Task: estimate the r²SCAN-L result for Ru₂RhNi₂Pt₅ (R-3m).
Answer: average DOS within approximately ±0.2 eV of the Fermi level 1.529 states/eV per atom